{"compound": "F on O's site in amorphous In-Ga-Zn oxide (In:Ga:Zn = 2:1:1)", "system": "at an O site originally bonded to Ga at 1.84 Å, Zn at 1.86 Å, In at 2.14 Å, Fermi level at the conduction band minimum, against ½F2 and ½O2", "method": "r2SCAN", "remark": "a learned potential made the glass; not checked against measurements; one site in one model; in a larger cell the conduction band may take its electrons; includes a lasting rearrangement of the glass", "E^f (q = -1) [eV]": 0.64}
{"compound": "aluminium", "space_group": "#225", "system": "interstitial O paired with Co substituting for Al, 108-site supercell, 2.10 Å apart, sharing no host neighbours, O beside 3 Al", "method": "r2SCAN", "remark": "not checked against measurements; too high if the lone guest has a lower state with a moment", "binding energy E_b (positive values indicate an attractive interaction) [eV]": -0.332}
{"compound": "amorphous In-Ga-Zn-O (In:Ga:Zn = 1:3:2)", "system": "Ga atom (bonded to 4 O; 3.04 Å from the defect) at an O vacancy holding one H (charge +1; as H on metal; the missing O was bonded to 1 Ga and 3 Zn; nearest metals Ga at 1.7 Å, Zn at 2.1 Å, Zn at 2.1 Å, Zn at 2.3 Å and Ga at 3.0 Å)", "method": "r2SCAN", "remark": "not checked against measurements; a learned potential made the glass; without the cell's charged background, about 0.2 eV higher per unit of positive charge; with the core hole its sign may differ", "initial-state gallium 1s core-electron binding energy minus its mean value in the film without defects [eV]": 0.11, "Ga 1s binding energy shift in the initial-state approximation, relative to the same atom without the defect [eV]": 0.24}
{"compound": "a-InGaZnO₄ at a low density of 5.53 g/cm³", "system": "In atom (bonded to 4 O; to 6 O without the defect; 2.31 Å from the defect) at an O vacancy holding one H (charge -1; as H on metal; the missing O was bonded to 3 In and 1 Ga; nearest metals Zn at 1.4 Å, In at 1.8 Å, In at 2.3 Å, Ga at 3.0 Å and Ga at 3.5 Å)", "method": "r2SCAN", "remark": "such values missed their lab check, which had only other elements; a learned potential made the glass; metals trap two of the electrons, and in HSE06 such forms are almost never as stable as charge +1; includes a lasting rearrangement of the glass", "C_Q(¹¹⁵In) [MHz]": -175, "quadrupolar asymmetry": 0.45}
{"compound": "pair of neutral Mg and Cs atoms in vacuum", "system": "lowest electronic state found, head-on collision, by centre-of-mass energy", "method": "scalar-relativistic r2SCAN", "remark": "not checked against measurements", "apsis of the collision at 1000 eV [angstrom]": 0.540, "apsis of the collision at 3000 eV [angstrom]": 0.3615}
{"compound": "NiAl", "space_group": "Pm-3m", "system": "Ta on Al's site at the antiphase boundary on (112), with a shift of 1/2[11-1]", "method": "RPBE on r2SCAN geometries", "remark": "not checked against measurements", "segregation energy at the site closest to the fault plane (negative = bound) [eV]": -0.309}
{"compound": "H/Si(001)-(2×1)", "system": "reaction BCl3(g) + H* → BCl2* + HCl(g) (exchange with a surface group; the two bonds swap partners) at a surface Ge atom next to Ge, 2.36 nm² cell", "method": "r2SCAN+rVV10", "bond distance of the new B-Ge bond in the product state [angstrom]": 2.04}
{"compound": "gaseous MnMe(CO)2⁻", "system": "quartet, anion of: dicarbonyl(methyl)manganese", "method": "ωB97X-D3(BJ)", "smallest manganese–carbon internuclear separation (central atom to ligand) [angstrom]": 1.923, "longest center-to-ligand Mn–C distance [angstrom]": 2.111, "smallest C–Mn–C bond angle [degrees]": 74, "widest angle at manganese between two Mn–C bonds [degrees]": 143}
{"compound": "CuAu-ordered AlGaAs₂", "space_group": "#115", "system": "Be dopant on an Al site, an ordered alloy, with the pure elements as reservoirs", "method": "rev-vdW-DF2 with HSE06 band edges", "remark": "not checked against measurements", "defect formation enthalpy with the Fermi energy at midgap [eV]": 0.48, "preferred defect charge q with the electron chemical potential at mid-gap [e]": -1}
{"compound": "amorphous Al₂O₃ slab bearing 7.2 OH per square nanometer of surface", "system": "band of the bend of OH bonded to two Al (the 4th highest in wavenumber of 6 such; one mode per cell), 1.1 nm² cell", "method": "r2SCAN+rVV10", "remark": "not checked against measurements; one small patch, and a learned potential made the glass", "I_IR per cell (E ⊥ surface) [km/mol]": 62}
{"compound": "[Si(OH)₃(H₂O)₂]⁺ dissolved in water", "system": "trigonal bipyramidal, singlet", "method": "ωB97M-V/SMD//B3LYP-D4 with 12 explicit outer waters", "average total IAO charge on the outer-sphere water molecules [e]": 0.48}
{"compound": "a free-standing (011) film of 8 cation layers cut from polar orthorhombic (Pca21) ZrO2", "system": "polar axis c, at -1.5% biaxial strain, with 1 × (OH⁻ added on the positive face and H⁺ added on the negative face) per 37 Å² cell", "method": "r2SCAN+rVV10", "remark": "not checked against measurements", "layer-resolved ECoN, cation layer 7 from the positive (P+) polar surface": 6.8, "layer-resolved ECoN, cation layer 8 from the positive (P+) polar surface": 5.3}